HfTi2Al4 (I4/mmm)
functional: r2SCAN
transport spin polarisation P_t (negative for minority spin): 0.00 %
minimum plasma energy ħω_p over all directions: 3.22 eV
maximum plasma frequency over all directions: 3.27 eV
resistivity–mean free path product: 18.2 10⁻¹⁶ Ω m²
product of bulk resistivity and mean free path along the most favourable axis: 17.3 10⁻¹⁶ Ω m²
worst-axis ρλ product: 20.3 10⁻¹⁶ Ω m²

Ca2Rh2Sb (C2/c)
functional: r2SCAN
transport spin polarisation P_t (negative for minority spin): 0.00 %
minimum plasma energy ħω_p over all directions: 1.68 eV
maximum plasma frequency over all directions: 3.45 eV
resistivity–mean free path product: 39.9 10⁻¹⁶ Ω m²
product of bulk resistivity and mean free path along the most favourable axis: 24.1 10⁻¹⁶ Ω m²
worst-axis ρλ product: 67.0 10⁻¹⁶ Ω m²